{"formula": "tetragonal Pd8Au2As", "sg": "P4/mmm", "xc": "DFT-r2SCAN", "product of resistivity and electron mean free path along the least favourable axis [×10⁻¹⁶ Ω m²]": 19.1}
{"formula": "BaPt4B4", "sg": "I4/m", "xc": "DFT-r2SCAN", "product of resistivity and electron mean free path along the least favourable axis [×10⁻¹⁶ Ω m²]": 39.4}
{"formula": "Ag7Zn2Al3", "sg": "P2/m", "xc": "DFT-r2SCAN", "product of resistivity and electron mean free path along the least favourable axis [×10⁻¹⁶ Ω m²]": 14.8}
{"formula": "triclinic Bi2CoPd3O8", "sg": "P-1", "xc": "r²SCAN+U", "product of resistivity and electron mean free path along the least favourable axis [×10⁻¹⁶ Ω m²]": 206}
{"formula": "AcOs2Si2", "sg": "I4/mmm", "xc": "DFT-r2SCAN", "product of resistivity and electron mean free path along the least favourable axis [×10⁻¹⁶ Ω m²]": 29.3}
{"formula": "monoclinic Fe2Co2Ni5", "sg": "C2/m", "xc": "DFT-r2SCAN", "product of resistivity and electron mean free path along the least favourable axis [×10⁻¹⁶ Ω m²]": 10.6, "current spin polarization [%]": 82}
{"formula": "monoclinic SrMg3Si2", "sg": "C2/m", "xc": "DFT-r2SCAN", "product of resistivity and electron mean free path along the least favourable axis [×10⁻¹⁶ Ω m²]": 123}
{"formula": "orthorhombic Ca3MgAl", "sg": "Cmcm", "xc": "DFT-r2SCAN", "product of resistivity and electron mean free path along the least favourable axis [×10⁻¹⁶ Ω m²]": 22.1}
{"formula": "tetragonal BaScIn2", "sg": "P4/mmm", "xc": "DFT-r2SCAN", "product of resistivity and electron mean free path along the least favourable axis [×10⁻¹⁶ Ω m²]": 27.7}
{"formula": "orthorhombic Pd4SiAs", "sg": "Pnma", "xc": "DFT-r2SCAN", "product of resistivity and electron mean free path along the least favourable axis [×10⁻¹⁶ Ω m²]": 25.4}
{"formula": "tetragonal Y2RuGa", "sg": "P4/mmm", "xc": "DFT-r2SCAN", "product of resistivity and electron mean free path along the least favourable axis [×10⁻¹⁶ Ω m²]": 14.5}
{"formula": "monoclinic Sc2Mn3Co", "sg": "C2/m", "xc": "DFT-r2SCAN", "product of resistivity and electron mean free path along the least favourable axis [×10⁻¹⁶ Ω m²]": 20.5, "current spin polarization [%]": 15}
{"formula": "monoclinic LaSc5", "sg": "Cm", "xc": "DFT-r2SCAN", "product of resistivity and electron mean free path along the least favourable axis [×10⁻¹⁶ Ω m²]": 52.6}
{"formula": "tetragonal LaScIr", "sg": "P4/nmm", "xc": "DFT-r2SCAN", "product of resistivity and electron mean free path along the least favourable axis [×10⁻¹⁶ Ω m²]": 13.3}
{"formula": "orthorhombic Ti2Nb3Ge3", "sg": "Cmcm", "xc": "DFT-r2SCAN", "product of resistivity and electron mean free path along the least favourable axis [×10⁻¹⁶ Ω m²]": 34.6}
{"formula": "NiRu2Al3", "sg": "Cmmm", "xc": "DFT-r2SCAN", "product of resistivity and electron mean free path along the least favourable axis [×10⁻¹⁶ Ω m²]": 20.5}